Simulation summary

| formula | space group | system | theory | result |
|---|---|---|---|---|
| CoNi2Si6 | I4/mmm | - | LDA | mean density of states in a window of roughly ±0.2 eV centred on EF 0.155 states/eV per atom |
| rhombohedral Hf2ZrNb2N5 | R-3m | -1% biaxial strain in the (0001) plane | PBE | mean density of states in a window of roughly ±0.2 eV centred on EF 0.353 states/eV per atom; mean in-plane stress (negative in compression) -4.785 GPa |
| tetragonal CsTiICl2 | P4/mmm | -2.25% uniaxial strain along [100], other dimensions held | PBEsol | mean density of states in a window of roughly ±0.2 eV centred on EF 0.706 states/eV per atom; spin polarisation of the electronic states near the Fermi level 99.97 %; largest single-site spin moment (m_max) 1.547 Bohr magnetons; strain energy per atom 2.856 meV atom⁻¹; uniaxial stress (tension positive) -1.407 GPa |
| rhombohedral TaVCN | R3m | - | rSCAN | mean density of states in a window of roughly ±0.2 eV centred on EF 0.406 states/eV per atom; mean Fermi speed 4.816 10⁵ m/s |